Computed values

SevenNet-0 (machine-learned potential) run on Ta2Ti4CN2 (C2) finished: bulk modulus K = 232 GPa
r²SCAN+D3(BJ) run on ZrSn₃S₇Se (P3m1, no. 156), +3.38% shear deformation between [112̄0] and [11̄00] (remark: without LO-TO splitting) finished: maximum zone-center phonon frequency (no LO-TO splitting) = 358 cm⁻¹
GGA-PBEsol run on calcium hafnium oxide (Ca₆HfO₈) (Fm3̄m, no. 225) finished: mean atomic volume = 14 Å³ per atom
PBEsol+SOC run on intermetallic MnAu₂Ga (Fm3̄m, no. 225) finished: density of electronic states g(E) within roughly 0.2 eV on either side of the Fermi level = 0.422 states/eV per atom, highest spin magnetic moment among all atomic sites = 3.811 μB, magnitude of the largest atomic orbital magnetic moment = 0.014 μB
SevenNet-l3i5 (machine-learned potential) run on Tl₂PbGeBr₆ (R3, no. 146) finished: mean atomic volume = 41 Å³ per atom
PET-OMat-S (machine-learned potential) run on titanium manganese tin oxide (TiMnSn₂O₈) (Immm, no. 71) (remark: without LO-TO splitting) finished: maximum zone-center phonon frequency (no LO-TO splitting) = 744 cm⁻¹
GGA-PBEsol run on magnesium cadmium zinc oxide (MgCd₃Zn₂O₆) (P3m1, no. 156) finished: bulk modulus K = 114 GPa
PET-OMAD-S (machine-learned potential) run on LaYZn2In2 (P-3m1) (remark: without LO-TO splitting) finished: maximum zone-center phonon frequency (no LO-TO splitting) = 184 cm⁻¹
LDA run on GeTiO₄ (P2/c, no. 13) finished: mean atomic volume = 9 Å³ per atom
GFN1-xTB (tight binding) run on GeSi6C (R3m), +2.4% uniaxial strain along [1-100] finished: mean atomic volume = 20 Å³ per atom
HSE06 run on MgSnCl6 (R-3) finished: calculated E_gap = 3.6 eV
GGA-PBEsol run on TaTiCN (P6̄m2, no. 187) finished: density of electronic states g(E) within roughly 0.2 eV on either side of the Fermi level = 0.699 states/eV per atom, spin polarization around the Fermi energy = -0.64 %, VRH shear modulus G = 119.4 GPa, aggregate Young's modulus Y (VRH) = 313.9 GPa, second-order elastic constant C11 = 524.4 GPa, second-order elastic constant C12 = 174.8 GPa